optB88-vdW//rev-vdW-DF2 run on the reaction MoOCl4(g) + 5 SiH3Cl(g) → MoSi2(s) + 2 SiCl2(g) + SiO(g) + 5 H2(g) + 5 HCl(g) (remark: this method missed its lab check, putting depositions too far uphill) finished: reaction energy (electronic) = 4.43 eV, ΔG at 200 °C with each gas at 1 bar = -0.02 eV, ΔG at 300 °C with each gas at 1 bar = -0.87 eV, ΔG at 400 °C with each gas at 1 bar = -1.72 eV
rev-vdW-DF2 run on deposition of solid Ta from gaseous TaF5 and Al(CH3)3 by TaF5 + 5 Al(CH3)3 → Ta + 5 Al(CH3)2F + 5 CH3, with all other species gaseous (remark: this method missed its lab check, putting depositions too far uphill) finished: reaction energy (electronic) = 7.09 eV, ΔG at 200 °C with each gas at 1 bar = 3.91 eV, ΔG at 300 °C with each gas at 1 bar = 3.33 eV, ΔG at 400 °C with each gas at 1 bar = 2.76 eV